Calculated properties

With vdW-DF3-opt2, we obtain for Pt4AuCu (P4/mmm) a calculated band gap of 0.00 eV.